Simulation summary

[r2SCAN+D3(BJ)] ZrTi2Sn2S10 in C2/m, monoclinic, free-standing 2D crystal, layer number N = 1: E_form = -1.12 eV per atom
[vdW-DF2] Y3Pd2Sn3 in P-62m, hexagonal, (10-10) face, film thickness 13.1 Å: work function Φ = 3.97 eV
[WC] rutile vanadium dioxide, Si_O, 25% Si doping: electronic density of states near the Fermi level (within about 0.4 eV) = 0.550 states/eV per atom, spin polarization ratio near the Fermi energy = 20.93 %, net spin magnetisation per cell = 1.869 Bohr magnetons, maximum site-projected spin moment = 0.962 Bohr magnetons
[HSE06 hybrid DFT] BeCN2 in I-42d, tetragonal, B_Be, 1 in every 12 substituted: calculated largest energy gap near the Fermi level = 4.188 eV, calculated occupied-unoccupied gap = 0.248 eV, net spin magnetisation per cell = 1 Bohr magnetons, maximum site-projected spin moment = 0.106 Bohr magnetons
[DFT-LDA] V2Pt9Ga in P4/mmm, tetragonal, Ni_Pt (site 1 of 4), 11.1% Ni doping: electronic density of states near the Fermi level (within about 0.4 eV) = 0.954 states/eV per atom, spin polarization ratio near the Fermi energy = 39.90 %, net spin magnetisation per cell = 1.826 Bohr magnetons, maximum site-projected spin moment = 0.955 Bohr magnetons
[GGA-PBEsol] Zr6Mn7 in R-3m, rhombohedral, (10-11) face, film thickness 8.4 Å (remark: doubtful: the cells may be in different spin or electronic states, so their differences needn't come from the stated change): shortest interatomic distance d_min = 2.117 Å
[vdW-DF3-opt1] Sr2Pd4ZnP3 in P-4m2, Cd substituting for Pd (site 1 of 3), 1 in 16: electronic density of states near the Fermi level (within about 0.4 eV) = 0.455 states/eV per atom
[r2SCAN meta-GGA] BaCaZnNSb in P21/m: volume = 25.3 Å3/atom
[r2SCAN meta-GGA] Co5NiCu4 in P3m1, trigonal: unit cell dimension a = 2.481 Å, c-axis lattice parameter = 20.76 Å
[GGA-PBEsol] YPd4P2 in P42/mnm, tetragonal, neutral v_Pd, cell size N_atoms = 28: electronic density of states near the Fermi level (within about 0.4 eV) = 0.577 states/eV per atom
[GGA-PBEsol] CsAgBiCl6 in C2, monoclinic, (1 0 0) face, film thickness 10.7 Å (remark: doubtful: the average over energy may be far from the value at the Fermi level itself, and can even change the other way): electronic density of states near the Fermi level (within about 0.2 eV) = 0.433 states/eV per atom
[AM05] SrNiGe2 in P2/m, neutral Ni interstitial, 32-atom cell: electronic density of states near the Fermi level (within about 0.4 eV) = 0.454 states/eV per atom
[r2SCAN meta-GGA] Pd3AuCu4Sn4 in I4mm: E_form = -0.17 eV per atom
[MS-PBEl] TiNb3Al8 in Cm (remark: doubtful: it includes the strain energy of another functional's geometry): energy relative to the composition-weighted average of TiAl2 and NbAl2 in their Cmmm forms = -2.427 meV per atom
[PET-MAD-S 1.6 (machine-learned potential)] WRh in Pmma, orthorhombic, (1 0 0) face, film thickness 6.6 Å: surface energy γ = 2.86 J/m^2
[MS0] Ga4Al2As5Sb in P1, triclinic, neutral v_As (site 1 of 5), 24 atoms per supercell, pure elements as reference (remark: doubtful: it includes the strain energy of another functional's geometry): formation energy = 3.09 eV
[HSE06 hybrid DFT] La4Zn3Ga in R-3m, rhombohedral, (11-20) face, film thickness 5.2 Å: electronic density of states near the Fermi level (within about 0.2 eV) = 1.053 states/eV per atom
[GGA-PBEsol] ZrNbO4 in C2/m, monoclinic, (0 0 1) face, film thickness 6.4 Å (remark: doubtful: a missing or small moment may come from starting with too little spin, or none): work function Φ = 2.25 eV
[PET-OMAD-S (machine-learned potential)] Ga5P2Sb3 in Imm2, orthorhombic: elastic-constant Debye temperature TD = 286.8 K
[GGA-PBEsol] CaHI, sheet: electron affinity = 2.71 eV
[r2SCAN meta-GGA] Ag5PO4Se in P4/nmm, Sb substituting for P, 1 in 4: substitution energy = 5.09 eV
[MACE-MPA-0 (machine-learned potential)] TmBi2O4Cl in P4/mmm, tetragonal, neutral v_Cl, 32 atoms per supercell, pure elements as reference: formation energy = 2.53 eV
[r2SCAN meta-GGA] Rh4NiIn5 in P4/mmm, (110) surface, 8.8 Å film: average nearest-neighbour interatomic distance = 2.699 Å, film thickness t from the outermost nuclear positions = 7.033 Å, shortest interatomic distance d_min = 2.584 Å
[r2SCAN meta-GGA] NbPd5Al in P4/mmm, tetragonal, Zn_Pd (11-fold site), 1 in every 20 substituted: substitution energy = 1.70 eV
[r2SCAN meta-GGA] ThCl4 in I41/a: E_form = -2.53 eV per atom; vs experimental value: formation enthalpy = -1186.8 kJ/mol (tetragonal, 298 K)
[HSE06 hybrid DFT] TiAl6 in C2/m, monoclinic: electronic density of states near the Fermi level (within about 0.4 eV) = 0.481 states/eV per atom
[r2SCAN meta-GGA] In2Al3P3As2 in Cm, monoclinic, (0 1 0) face, film thickness 8.1 Å: surface energy γ = 0.78 J/m^2
[r2SCAN meta-GGA] ZrCrGe in P-62m, hexagonal: electronic density of states near the Fermi level (within about 0.2 eV) = 0.428 states/eV per atom, spin polarization ratio near the Fermi energy = -17.93 %, maximum site-projected spin moment = 2.462 Bohr magnetons
[GGA-PBEsol] Sr2HfTiO6 in C2/m, neutral Hf-on-Sr antisite, 30-atom cell, from the pure elements: formation energy = 2.50 eV
[rev-vdW-DF2] Sc3RhGaAl2Sn2 in Amm2, orthorhombic, (0 1 0) face, film thickness 12.0 Å (remark: doubtful: it includes the strain energy of another functional's geometry): surface energy γ = 1.11 J/m^2
[r2SCAN meta-GGA] CaMgLa4Se2S4 in Pm: E_form = -2.19 eV per atom
[TPSSh] InGaAlP3 in Cc, monoclinic, neutral v_Al, cell size N_atoms = 36: calculated largest energy gap near the Fermi level = 0.452 eV, calculated occupied-unoccupied gap = 0.000 eV, net spin magnetisation per cell = 1 Bohr magnetons, maximum site-projected spin moment = 0.208 Bohr magnetons